Simulation summary

According to r2SCAN meta-GGA, Sr2NbN3 [Cmc2_1, orthorhombic] has a computed EP at the smallest direct gap of 0.05 eV.
At the r2SCAN meta-GGA level, DyWB4 [Pbam, orthorhombic] (remark: 4f moments left out) shows a magnetic moment of 0.00 μ_B/atom.
According to r2SCAN meta-GGA, ZrGeAs [P4/nmm, tetragonal] has an atomic volume of 18.9 Å³/atom.
At the a learned potential, quasi-harmonic to first order, on a structure that the potential relaxed and DFT didn't level, Zr5CdBi3 [P6_3/mcm, hexagonal] shows a direction-averaged linear CTE at 300 K (MLIP) of 10.5 ppm/°C, a MLIP-predicted mean CLTE, 300 K to 1000 K of 10.7 ppm/°C, a mean Grüneisen constant at 300 K using a machine-learned force field of 1.91, a thermal pressure coefficient at 300 K from a machine-learning potential of 3.42 MPa/K, an a-axis CTE at 300 K (MLIP) of 10.9 ppm/°C and an αb (300 K, MLIP) of 10.9 ppm/°C.
According to r2SCAN+D4, LaBiOSe2 [P4/nmm, tetragonal] has an atomic volume of 25.0 Å³/atom.
According to r2SCAN meta-GGA, LiRuSi [P4/nmm, tetragonal] has a magnetic moment of 0.00 μ_B/atom.
At the isotropic Eliashberg theory in r2SCAN level, B2 TiRu [Pm-3m, cubic] shows an isotropic Eliashberg Tc (r2SCAN) of 0.0 K. Measurements on it find a superconducting temperature of 1.07 K (B2).
At the r2SCAN+rVV10 level, orthorhombic MgSiN2 [Pna21] shows an atomic volume of 10.6 Å³/atom.